Computed values

## GaPt6Mn in P4/mmm
DFT (r2SCAN) results
elastic tensor component C11: 303 GPa
elastic tensor component C12: 194 GPa
elastic tensor component C13: 197 GPa
elastic tensor component C33: 306 GPa
elastic tensor component C44: 92.2 GPa
elastic tensor component C66: 94.0 GPa